Calculated properties

crystal, space group, method, formation energy [eV/atom]
Al3HfSi, Cm, r2SCAN, -0.2
CuFeCrO3, P-1, r2SCAN+U, -1.6
NiBaTe3, P2_1/c, r2SCAN, -1.0
MoAu2PtO6, P2/c, r2SCAN, -1.0